Computed values

When the Bi(Ca) defect in SrCaTi2O6 (I-42m) (1 in 4) is calculated with GGA-PBEsol, the energy of substitution is 5.27 eV.
When Si substituting for Ga in CuPt-ordered InGaAs2 (R3m) (1 in 7) is calculated with GGA-PBE, the energy of substitution is 1.24 eV.
We ran DFT-LDA on the P(Te) defect in trigonal Te (1 in 27) (remark: doubtful: it includes the strain energy of another functional's geometry) and found that its energy of substitution is 0.73 eV.
When the C(N) defect (next to 3 Ti and 3 Zr) in HfZrTiN3 (P3m1) (1 in 12) is calculated with LAK (remark: doubtful: it includes the strain energy of another functional's geometry), the energy of substitution is 1.26 eV.
When Pb substituting for Mg in MgGa3 (P63/mmc) (1 in 6) is calculated with r2SCAN meta-GGA (remark: doubtful), the energy of substitution is 1.10 eV.
We ran SevenNet-l3i5+D3(BJ) (machine-learned potential) on the Hg(Al) defect in Sc3InAlN5 (R3m) (1 in 4) and found that its energy of substitution is 5.58 eV.
We ran PET-OMat-S (machine-learned potential) on K substituting for Cs in rock-salt CsF (Fm-3m) (1 in 16) and found that its energy of substitution is 0.05 eV.
When the B(C) defect (site 5 of 5) in SnSi4C5 (Cm) (1 in 15) is calculated with PET-OMat-S (machine-learned potential), the energy of substitution is 1.36 eV.
When the Pt(Ni) defect (site 2 of 2) in CoNi3Si8 (Pmmm) (1 in 6) is calculated with MACE-MPA-0 (machine-learned potential), the energy of substitution is 0.07 eV.
We ran GGA-PBEsol on the Ag(Au) defect in β-Ti3Au (Pm-3n) (1 in 8) and found that its energy of substitution is 1.49 eV.
When In substituting for Pb (site 1 of 2) in Pb4SnSe5 (C2/m) (1 in 12) is calculated with GGA-PBEsol, the energy of substitution is 0.44 eV.
When S substituting for N in TiTaCN (R3m) (1 in 7) is calculated with GGA-PBEsol, the energy of substitution is 2.42 eV.
We ran MACE-MPA-0 (machine-learned potential) on the Sc(Zr) defect (next to 6 N) in Zr3CN2 (P-3m1) (1 in 12) and found that its energy of substitution is -0.60 eV.
When the P(Sb) defect in Na3SbO4 (P-43n) (1 in 4) is calculated with PET-OMat-S (machine-learned potential), the energy of substitution is -4.51 eV.
When the In(Sn) defect (site 2 of 3) in Sn3Si5 (Amm2) (1 in 12) is calculated with GGA-PBE (remark: doubtful: it includes the strain energy of another functional's geometry), the energy of substitution is 0.13 eV.
We ran rev-vdW-DF2 on In substituting for Ge in Ge2As2Te5 (P-3m1) (1 in 8) (remark: doubtful) and found that its energy of substitution is -0.24 eV.
We ran GGA-PBEsol on the Au(Cu) defect in fcc Cu (1 in 27) and found that its energy of substitution is -0.04 eV.
We ran MACE-MPA-0 (machine-learned potential) on Hg substituting for Ag (9-fold site) in Ag5O6I (R-3c) (1 in 10) and found that its energy of substitution is 0.13 eV.
When the S(F) defect in rutile NiF2 (P42/mnm) (under -0.8% of biaxial strain in the (001) plane, 1 in 16) is calculated with r²SCAN+rVV10 (remark: doubtful: it includes the strain energy of another functional's geometry), the energy of substitution is 4.73 eV.
We ran GGA-PBEsol on the Hf(Zr) defect in Zr2CSe (R-3m) (1 in 14) and found that its energy of substitution is 0.18 eV.
When the Pb(Bi) defect (next to 1 Se and 5 Te) in BiSbSeTe2 (P1) (1 in 6) is calculated with PBE+D3(BJ), the energy of substitution is 0.10 eV.
When the Ni(Co) defect (next to 6 Co, 1 Ge and 6 Si) in Co4GeSi3 (R3) (1 in 16) is calculated with GGA-PBEsol, the energy of substitution is 0.10 eV.
When the Bi(Sb) defect in Ba2SrPt3Sb3 (R32) (1 in 12) is calculated with PET-OMat-S (machine-learned potential), the energy of substitution is 0.61 eV.
When the In(Nb) defect in NbZrO4 (P-4m2) (under -2.4% of biaxial strain in the (001) plane, 1 in 4) is calculated with GGA-PBEsol, the energy of substitution is 0.92 eV.
When the C(N) defect (next to 1 Ga and 5 Sc) in Sc3InGa2N6 (Cm) (1 in 12) is calculated with GGA-PBEsol, the energy of substitution is 3.89 eV.
We ran SevenNet-0 (machine-learned potential) on the Sn(Fe) defect in B2 CoFe (Pm-3m) (1 in 16) and found that its energy of substitution is 0.94 eV.
When the Ta(Ti) defect in TiNiSi2 (P4/mmm) (1 in 8) is calculated with GGA-PBE, the energy of substitution is 0.87 eV.
When C substituting for Ge (site 2 of 2) in GeSi6 (Cm) (1 in 6) is calculated with RPBE (remark: doubtful: it includes the strain energy of another functional's geometry), the energy of substitution is 1.09 eV.
We ran PBE+D3(BJ) on B substituting for Ge in BaHgGeSe4 (Ama2) (1 in 4) (remark: doubtful: it includes the strain energy of another functional's geometry) and found that its energy of substitution is 1.39 eV.
We ran GGA-PBE on the Cl(O) defect (6-fold site) in K2O (P-3) (1 in 9) and found that its energy of substitution is 0.01 eV.
We ran LAK on the Ge(As) defect (site 2 of 2) in NbMoAs2 (P-3m1) (1 in 16) (remark: doubtful: it includes the strain energy of another functional's geometry) and found that its energy of substitution is 0.47 eV.
We ran PBE+D3 on Te substituting for As (site 2 of 3) in Ca2Be4As3P (P1) (1 in 15) (remark: doubtful: it includes the strain energy of another functional's geometry) and found that its energy of substitution is 0.97 eV.